{"formula": "ZrTi2N2O", "sg": "I4mm", "case": "(110)-oriented surface, 8.7 Å film", "xc": "PBE", "density of states within about 0.2 eV of the Fermi level [states/eV per atom]": 0.495}
{"formula": "Ge2STe", "sg": "Cm", "case": "(010) surface, 11.9 Å film", "xc": "TPSS", "electron affinity [eV]": 4.03}
{"formula": "ScZnAlO4", "sg": "R3m", "xc": "PBEsol", "lowest optical phonon at the zone centre (negative if imaginary) [cm⁻¹]": 108.4}
{"formula": "BaPbTi2O6", "sg": "R3m", "xc": "PET-OMat-S+D3(BJ) (machine-learned potential)", "volume [Å³ per atom]": 12.8}